| Formula | Space group | System | Method | Remark | Result |
|---|---|---|---|---|---|
| monoclinic palladium selenide Pd3Se4 | C2/m, no. 12 | - | r2SCAN | - | shortest interatomic contact 2.530 Å |
| cubic intermetallic MgScCu2 | Fm-3m, no. 225 | - | PET-OMat-S (machine-learned potential) | - | polycrystalline shear modulus in the Voigt-Reuss-Hill approximation 33.12 GPa; VRH Young's modulus 87.15 GPa; elastic constant C11 104.3 GPa; elastic constant C12 66.03 GPa; elastic constant C44 47.82 GPa; Poisson's ratio (Hill) 0.316 |
| monoclinic NbW2S5Te | Cm, no. 8 | As_S (site 2 of 5), x_As = 20% | LDA | - | DOS within ~0.4 eV of EF 0.522 states/eV per atom |
| trigonal zirconium niobium molybdenum nitride ZrNb2MoN4 | P3m1, no. 156 | - | LDA | - | DOS within ~0.2 eV of EF 0.418 states/eV per atom |
| monoclinic ordered K0.4Li0.6Br | C2/m, no. 12 | (010)-oriented surface, slab thickness = 4.2 Å | r2SCAN | - | electron affinity 1.6 eV |
| orthorhombic HfW2MoSi7As | Cmmm, no. 65 | two widely spaced dopants | PBEsol | - | DOS within ~0.4 eV of EF 0.279 states/eV per atom |
| trigonal intermetallic Ca2PdAu3In2 | P3m1, no. 156 | Na_Ca (14-fold site), sublattice concentration 1/8 | HSE06 | - | DOS within ~0.4 eV of EF 0.381 states/eV per atom |
| intermetallic Pd2Au4In3 | - | (001) film, ~8 Å thick, indexed on the ordered crystal's axes, outermost In replaced by Ag | BEEF-vdW | - | DOS within ~0.2 eV of EF 0.380 states/eV per atom |
| intermetallic PtIn2 | - | (101) film, approximately 11 Å thick, with Ga on the outermost In sites | PBEsol | doubtful | DOS within ~0.2 eV of EF 0.470 states/eV per atom |
| tetragonal francium hafnium telluride Fr4HfTe4 | I-42m, no. 121 | - | PBEsol | doubtful | average electron effective mass 0.37 m0 |
| tetragonal titanium tantalum germanide TiTaGe | I4/mmm, no. 139 | (001)-oriented surface, slab thickness = 7.1 Å | LDA | - | DOS within ~0.2 eV of EF 0.801 states/eV per atom |
| Co2PdNi5 | R3m | - | EAM (force field) | - | polycrystalline shear modulus in the Voigt-Reuss-Hill approximation 68.77 GPa; VRH Young's modulus 182.2 GPa; elastic constant C11 287.9 GPa; elastic constant C12 126.7 GPa; elastic constant C13 105.6 GPa; elastic constant C33 309.9 GPa |
| trigonal Ga4NP2Sb | P3m1, no. 156 | - | r2SCAN+D3(BJ)-ATM | - | heat of formation -0.2 eV/atom |
| tetragonal Hf3Nb2C3N2 | I4/mmm, no. 139 | - | LDA | doubtful: it includes the strain energy of another functional's geometry | heat of formation -1.5 eV/atom |
| monoclinic Tl2ReCl2Br4 | C2/m, no. 12 | (110)-oriented surface, slab thickness = 11.5 Å | HISS | not the ground state | computed energy gap 3.1 eV |
| CsAsF4 | C2 | (100) surface, 11.4 Å film | HSEsol+SOC | - | computed energy gap 6.2 eV |
| Ag4CuAl3 | P2/m | neutral Al vacancy (next to 8 Ag and 4 Al), 32-atom cell | r2SCAN | - | DOS within ~0.4 eV of EF 0.264 states/eV per atom |
| Zr2NiSi3 | Fmmm | Sc substituting for Zr (next to 2 Ni and 10 Si), 1 in 8 | optB86b-vdW | - | DOS within ~0.4 eV of EF 0.317 states/eV per atom |
| rhombohedral intermetallic Ca4RhAg3 | R-3m, no. 166 | - | r2SCAN | - | lattice parameter along the a axis 5.113 Å; c-axis lattice parameter 24.97 Å; crystallographic density Dx 5.172 g/cm3; ⟨dNN⟩ 3.031 Å; shortest interatomic contact 2.972 Å |
| Fe10Si | C2/m | - | HSE12 | - | DOS within ~0.4 eV of EF 0.370 states/eV per atom; spin polarization near the Fermi level -42.19 %; largest local spin magnetic moment μ_spin 3.056 μ_B |
| Cu8GaAl2 | P-1 | - | PBEsol | doubtful: it relaxed to a cell whose proportions differ from the given one's by over 8% | DOS within ~0.4 eV of EF 0.276 states/eV per atom |
| hexagonal scandium silver telluride Sc6AgTe2 | P-62m, no. 189 | (10-10)-oriented surface, slab thickness = 13.5 Å | r2SCAN | - | ⟨dNN⟩ 2.886 Å; vertical distance between the film's topmost and bottommost nuclei 11.51 Å; shortest interatomic contact 2.747 Å |
| trigonal Y2Cu2GeSn | P3m1, no. 156 | neutral Vac_Sn, 24-atom cell, chemical potentials of the pure elements | r2SCAN+SOC | doubtful: it includes the strain energy of another functional's geometry | defect formation enthalpy ΔHf 3.1 eV |
| orthorhombic gallium tantalum oxide GaTaO4 | Pbcn, no. 60 | (010)-oriented surface, slab thickness = 17.4 Å | mBEEF | doubtful: it includes the strain energy of another functional's geometry | surface energy σ 1.0 J m⁻² |
| CsCl-type CaPd | Pm-3m | (110) surface, 12.3 Å film | HISS | - | computed energy gap 0.0 eV |
| tetragonal intermetallic FeGa3 | P4_2/mnm, no. 136 | In_Ga (3-fold site), sublattice concentration 1/24 | r2SCAN | - | lattice parameter along the a axis 6.201 Å; c-axis lattice parameter 6.556 Å; average bond length at the dopant site (3 nearest neighbors) 2.548 Å; change in cell volume per atom 1.438 % |
| tetragonal calcium ruthenium cobalt arsenide CaRuCoAs2 | I-4m2, no. 119 | (100)-oriented surface, slab thickness = 7.9 Å | PBEsol | - | surface energy σ 1.4 J m⁻² |
| intermetallic Ir2Co2NiAl5 | - | (110) film, thickness ≈ 8 Å, indexed as {101} in the underlying tetragonal cell, Pt substituted for the outermost Al | LDA | - | electron work function 4.9 eV |
| rhombohedral silver indium selenide AgInSe2 | R-3m, no. 166 | Ta_Ag, sublattice concentration 1/13 | LDA | doubtful: it includes the strain energy of another functional's geometry | substitution energy E_sub -1.0 eV |
| monoclinic silver thallium chromium chloride AgTl2CrCl6 | C2/m, no. 12 | neutral Cr_i, simulation box of 30 atoms | PBEsol | - | computed largest energy gap near the Fermi level 0.657 eV; computed gap between the highest occupied and lowest unoccupied levels 0.000 eV |
| hexagonal Ca2Cu2PAs | P-6m2, no. 187 | - | PET-MAD-S 1.6 (machine-learned potential) | - | bulk elastic modulus 69 GPa |
| orthorhombic intermetallic NiAu5Cu6 | Cmmm, no. 65 | (010)-oriented surface, slab thickness = 17.5 Å | HSE06 | doubtful: it includes the strain energy of another functional's geometry | surface energy σ 1.2 J m⁻² |